compound; space group; case; functional; remark; substitution energy E_sub [eV]
intermetallic Y₆PdCu₅; Cmmm; Pt substitutional on Cu (site 2 of 3), on 1 of 15 sublattice sites; LDA; doubtful: it includes the strain energy of another functional's geometry; -2.15